crystal  space group  system  method  remark  result
rhombohedral InAlAsSb  No. 160  V_In^{×} (next to 1 As and 3 Sb), 32-atom host supercell  HSE03  -  computed energy separation between the highest filled and lowest empty states 0.000 eV
tetragonal ZrS (zirconium monosulfide)  No. 109  -  rev-vdW-DF2  -  computed energy separation between the highest filled and lowest empty states 0.045 eV
trigonal selenium  No. 152  Ag_Se, x_Ag = 5.56%  rVV10  -  computed energy separation between the highest filled and lowest empty states 0.000 eV
rhombohedral Cs4HgP2  No. 166  P_Hg^{×}, 28-atom host supercell  r2SCAN+rVV10  -  computed energy separation between the highest filled and lowest empty states 0.429 eV
monoclinic Pt2SSe2Te  No. 4  P_Se (next to 2 Pt and 1 Te), x_P = 25%  LDA  -  computed energy separation between the highest filled and lowest empty states 0.000 eV
monoclinic CrHfCN  No. 8  V_N^{×}, 32-atom host supercell  r²SCAN  doubtful: the moment doesn't fit the electron count, so bands are partly filled on this k-mesh  computed energy separation between the highest filled and lowest empty states 0.000 eV
orthorhombic Sc3ZnN  No. 74  Zn_N^{×}, 30-atom host supercell  HSE06  doubtful: the moment doesn't fit the electron count, so bands are partly filled on this k-mesh  computed energy separation between the highest filled and lowest empty states 0.000 eV; net spin magnetisation per cell 0.750 Bohr magnetons; highest spin moment of any atom 0.082 Bohr magnetons
monoclinic ScNiF5  No. 15  F_i^{×}, 28-atom host supercell  HSE06  not the ground state  computed energy separation between the highest filled and lowest empty states 0.272 eV; net spin magnetisation per cell 9 Bohr magnetons; highest spin moment of any atom 2.335 Bohr magnetons
monoclinic Li5AuO4  No. 12  P_O, 1/16 substitution  PBEsol  -  computed energy separation between the highest filled and lowest empty states 0.390 eV
W2SeTe3  P-6m2  neutral Se vacancy, 48-atom cell  rVV10  -  computed energy separation between the highest filled and lowest empty states 0.046 eV
orthorhombic Si13C  No. 44  P_Si (site 3 of 7), x_P = 3.85%  GFN1-xTB (tight binding)  -  computed energy separation between the highest filled and lowest empty states 0.000 eV
HfZrSn2S8  P2/m  neutral Cu interstitial, 24-atom cell  HSE06+D3(BJ)  -  computed energy separation between the highest filled and lowest empty states 0.000 eV
rhombohedral La2FeSnO6  No. 148  -  HSE12s  not the ground state  computed energy separation between the highest filled and lowest empty states 3.426 eV; highest spin moment of any atom 3.644 Bohr magnetons
monoclinic AgAuS2  No. 12  -  BLYP  -  computed energy separation between the highest filled and lowest empty states 0.000 eV
trigonal Ba3ZrTi2O9  No. 164  Zr_Ba^{×} (site 2 of 2), 30-atom host supercell  DSH  -  computed energy separation between the highest filled and lowest empty states 0.000 eV
cubic U3Pd3Sb4  No. 220  Sn_Sb, 1/16 substitution  PBEsol  -  computed energy separation between the highest filled and lowest empty states 0.000 eV
tetragonal Si5C3  No. 121  Sb_Si (4-fold site), x_Sb = 10%  HSE06  -  computed energy separation between the highest filled and lowest empty states 0.000 eV
ZnIn2S4 (ZIS)  -  free-standing 2D crystal  LDA  -  computed energy separation between the highest filled and lowest empty states 0.000 eV
rhombohedral InRhF6  No. 148  Mn_Rh, 1/4 substitution  DD-RSH-CAM  -  computed energy separation between the highest filled and lowest empty states 6.698 eV; highest spin moment of any atom 3.795 Bohr magnetons
monoclinic Ga8PAs6Sb  No. 8  Ge_As (site 4 of 6), x_Ge = 8.33%  PBEsol  -  computed energy separation between the highest filled and lowest empty states 0.000 eV
monoclinic Ge2Si9C  No. 8  Ga_Si (site 3 of 5), 1/36 substitution  BLYP  -  computed energy separation between the highest filled and lowest empty states 0.000 eV
V2O5  Fdd2  neutral O vacancy (site 2 of 3), 28-atom cell  GW (G0W0 from r2SCAN)  -  computed energy separation between the highest filled and lowest empty states 3.100 eV
triclinic La2W2O9  No. 2  Sc_W (5-fold site), 1/4 substitution  r2SCAN0  -  computed energy separation between the highest filled and lowest empty states 3.394 eV; net spin magnetisation per cell 3 Bohr magnetons; highest spin moment of any atom 0.847 Bohr magnetons
In4GaP3Sb2  F222  Se substituting for Sb, 1 in 6  r2SCAN+SOC  -  computed energy separation between the highest filled and lowest empty states 0.000 eV